Calculated properties

According to DFT-PBEsol, cubic IrAl3 [#221] has a volume of 14.2 Å³ per atom.